Simulation summary

## BaCaZnS3 (space group Cmcm), Hg substituting for Zn, 1 in 6
HSE06 results
substitution energy E<sub>sub</sub>: 1.53 eV

## chalcopyrite CGSe, Zr substitutional on Cu (Zr<sub>Cu</sub>), 1/8 substitution
PBEsol results
remark: doubtful
substitution energy E<sub>sub</sub>: 1.15 eV

## Al (space group I4/mmm), Bi substituting for Al, 1 in 36
r2SCAN+SOC results
substitution energy E<sub>sub</sub>: 2.17 eV

## Ge<sub>2</sub>InLa<sub>2</sub> (space group P4/mbm), Hg substitutional on In (Hg<sub>In</sub>), 1/6 substitution
HSE06 results
remark: doubtful: it includes the strain energy of another functional's geometry
substitution energy E<sub>sub</sub>: 0.18 eV

## ZrTi2NbN4 (space group P4mm), Sn substituting for Ti (site 1 of 2), 1 in 8
r²SCAN results
substitution energy E<sub>sub</sub>: 6.53 eV

## Ge<sub>2</sub>Ir<sub>2</sub>LaMg (space group P-3m1), Ca substitutional on La (Ca<sub>La</sub>), 1/6 substitution
r²SCAN results
substitution energy E<sub>sub</sub>: 0.89 eV

## AgPPd<sub>5</sub> (space group P4/mmm), In substitutional on Ag (In<sub>Ag</sub>), 1/4 substitution
HSE06 results
substitution energy E<sub>sub</sub>: -2.29 eV

## Y2Pt4Ga3Si (space group P-4m2), Pb substituting for Si, 1 in 4
HSE06 results
substitution energy E<sub>sub</sub>: 1.76 eV

## Ba<sub>3</sub>OSi (space group Imma), H substitutional on O (H<sub>O</sub>), 1/6 substitution
PBEsol results
substitution energy E<sub>sub</sub>: 4.87 eV

## AlAsIn<sub>5</sub>N<sub>5</sub> (space group P1), Ga substitutional on In (Ga<sub>In</sub>) (site 3 of 5), 1/10 substitution
r²SCAN results
substitution energy E<sub>sub</sub>: -0.04 eV

## N<sub>6</sub>TiVW<sub>4</sub> (space group Pm), C substitutional on N (C<sub>N</sub>) (site 4 of 6), 1/12 substitution
HSE06 results
substitution energy E<sub>sub</sub>: 0.01 eV

## S<sub>6</sub>Ta<sub>3</sub>Te<sub>2</sub>W (space group P1), Se substitutional on S (Se<sub>S</sub>) (next to 2 Ta and 1 W), 1/24 substitution
HSE06+D3(BJ) results
remark: doubtful: the cells may differ in a second way, such as a distortion that only some of them made, so their differences needn't come from the stated change
substitution energy E<sub>sub</sub>: 0.42 eV

## chalcopyrite CuAlSe₂, B-on-Cu substitution, 1 of 8 replaced
PBEsol results
substitution energy E<sub>sub</sub>: 3.89 eV

## LiNiPO4 (space group Cmcm), Sb substituting for P, 1 in 6
r²SCAN results
remark: doubtful: two programs disagree under PBEsol
substitution energy E<sub>sub</sub>: 5.49 eV

## AlPd (space group P2<sub>1</sub>3), Na substitutional on Pd (Na<sub>Pd</sub>), 1/16 substitution
MACE-MPA-0 (machine-learned potential) results
substitution energy E<sub>sub</sub>: 2.93 eV

## Ca<sub>2</sub>Cu<sub>2</sub>Mg (space group P-3m1), Cd substitutional on Mg (Cd<sub>Mg</sub>), 1/6 substitution
r²SCAN results
substitution energy E<sub>sub</sub>: -0.09 eV